Ti4NbW3Cu4 (space group P-1) | HSE12s (remark: doubtful: it includes the strain energy of another functional's geometry) | energy difference ΔE with respect to the I4mm ordered configuration 1.402 meV/atom